Calculated properties

Crystal  Space group  Case  Functional  Result
MoS₂ (molybdenum sulfide)  -  2D sheet  WC  electron affinity (EA) 4.18 eV
KLaSb (potassium lanthanum antimonide)  Imm2  -  MACE-MPA-0 (machine-learned potential)  cell volume per atom 35.5 A^3/atom
C  -  2D sheet, two layers, parallel, C over a hollow  LDA  WF 4.51 eV
Ru₂NiPtGeSi₃  Pm  1 + 1 superlattice  MACE-MPA-0 (machine-learned potential)  B0 170 GPa